Relaxed structures from a DFT study of N2 adsorbed on Si(100)-(2×1), with one F on each dimer atom

They can include metastable forms and reference structures, such as a clean host or a free molecule. Learned potentials proposed many of the starting structures, and made any amorphous part.

A slab (F8H16N2Si56), relaxed in r2SCAN+rVV10 with the first 32 atoms held:
82
Lattice="10.8715 0 0 0 10.8715 0 0 0 27" pbc="T T F"
H 0.805 0.805 5.004
H 6.24 0.804 5
H 1.912 1.912 5.004
H 7.35 1.914 5
H 3.523 3.523 5.004
H 8.957 3.522 5
H 4.63 4.63 5.004
H 10.068 4.632 5
H 0.804 6.24 5
H 6.241 6.241 5.004
H 7.348 7.348 5.004
H 1.914 7.35 5
H 3.522 8.957 5
H 8.959 8.959 5.004
H 4.632 10.068 5
H 10.066 10.066 5.004
Si 0 0 5.927
Si 5.436 0 5.927
Si 2.718 2.718 5.927
Si 8.154 2.718 5.927
Si 0 5.436 5.927
Si 5.436 5.436 5.927
Si 2.718 8.154 5.927
Si 8.154 8.154 5.927
Si 4.077 1.359 7.286
Si 9.513 1.359 7.286
Si 1.359 4.077 7.286
Si 6.795 4.077 7.286
Si 4.077 6.795 7.286
Si 9.513 6.795 7.286
Si 1.359 9.513 7.286
Si 6.795 9.513 7.286
Si 8.136 0.019 8.642
Si 5.455 2.7 8.642
Si 10.853 2.736 8.642
Si 8.172 5.417 8.642
Si 2.699 5.457 8.643
Si 0.022 8.134 8.643
Si 5.415 8.173 8.643
Si 2.737 10.85 8.643
Si 1.358 1.356 9.931
Si 4.078 4.081 9.931
Si 6.791 6.794 9.931
Si 9.516 9.514 9.931
Si 6.794 1.358 10.065
Si 9.514 4.078 10.065
Si 1.364 6.8 10.071
Si 4.072 9.508 10.071
Si 2.718 2.718 11.252
Si 5.431 5.441 11.265
Si 8.154 8.154 11.252
Si 0.005 10.867 11.265
Si 8.154 2.718 11.452
Si 0.004 5.439 11.454
Si 2.718 8.154 11.478
Si 5.433 10.869 11.454
Si 9.566 1.307 12.721
Si 4.021 1.412 12.719
Si 1.416 4.024 12.719
Si 6.742 4.13 12.721
Si 9.46 6.852 12.719
Si 6.848 9.456 12.719
Si 4.133 6.739 12.751
Si 1.304 9.569 12.751
Si 2.211 0.522 13.932
Si 0.495 2.226 13.922
Si 4.941 3.21 13.922
Si 3.226 4.914 13.932
Si 7.662 5.931 13.922
Si 5.958 7.647 13.932
Si 10.35 8.662 13.932
Si 8.646 10.377 13.922
F 2.602 0.188 15.45
F 0.107 2.618 15.426
F 5.33 2.819 15.426
F 8.053 5.542 15.426
F 5.623 8.038 15.45
F 8.254 10.766 15.426
F 2.835 5.248 15.45
F 10.684 8.271 15.45
N 2.716 8.151 15.758
N 2.719 8.155 16.85

A slab (F8H16N2Si56), relaxed in r2SCAN+rVV10 with the first 32 atoms held:
82
Lattice="10.8715 0 0 0 10.8715 0 0 0 27" pbc="T T F"
H 0.805 0.805 5.004
H 6.24 0.804 5
H 1.912 1.912 5.004
H 7.35 1.914 5
H 3.523 3.523 5.004
H 8.957 3.522 5
H 4.63 4.63 5.004
H 10.068 4.632 5
H 0.804 6.24 5
H 6.241 6.241 5.004
H 7.348 7.348 5.004
H 1.914 7.35 5
H 3.522 8.957 5
H 8.959 8.959 5.004
H 4.632 10.068 5
H 10.066 10.066 5.004
Si 0 0 5.927
Si 5.436 0 5.927
Si 2.718 2.718 5.927
Si 8.154 2.718 5.927
Si 0 5.436 5.927
Si 5.436 5.436 5.927
Si 2.718 8.154 5.927
Si 8.154 8.154 5.927
Si 4.077 1.359 7.286
Si 9.513 1.359 7.286
Si 1.359 4.077 7.286
Si 6.795 4.077 7.286
Si 4.077 6.795 7.286
Si 9.513 6.795 7.286
Si 1.359 9.513 7.286
Si 6.795 9.513 7.286
Si 8.134 0.022 8.643
Si 5.456 2.7 8.643
Si 10.85 2.738 8.642
Si 8.172 5.416 8.643
Si 2.7 5.456 8.643
Si 0.022 8.134 8.643
Si 5.416 8.172 8.643
Si 2.738 10.85 8.642
Si 1.357 1.357 9.926
Si 4.08 4.08 9.933
Si 6.793 6.793 9.933
Si 9.514 9.514 9.927
Si 6.795 1.362 10.07
Si 9.51 4.077 10.069
Si 1.362 6.795 10.07
Si 4.077 9.51 10.069
Si 2.716 2.716 11.249
Si 0 0 11.257
Si 5.437 5.436 11.27
Si 8.155 8.156 11.25
Si 5.436 0 11.457
Si 8.15 2.722 11.467
Si 0 5.436 11.457
Si 2.722 8.15 11.466
Si 9.568 1.304 12.727
Si 4.018 1.415 12.719
Si 1.415 4.018 12.719
Si 6.738 4.135 12.746
Si 4.135 6.738 12.745
Si 9.457 6.853 12.719
Si 6.854 9.457 12.719
Si 1.304 9.568 12.727
Si 2.216 0.504 13.928
Si 0.504 2.216 13.928
Si 4.927 3.211 13.937
Si 3.211 4.927 13.937
Si 7.661 5.945 13.939
Si 5.945 7.661 13.939
Si 10.369 8.656 13.928
Si 8.656 10.368 13.928
F 2.609 0.116 15.431
F 0.117 2.608 15.432
F 5.31 2.768 15.429
F 2.768 5.312 15.428
F 8.107 5.56 15.429
F 5.558 8.106 15.429
F 10.757 8.263 15.431
F 8.264 10.756 15.432
N 5.412 5.414 16.701
N 5.261 5.272 17.773
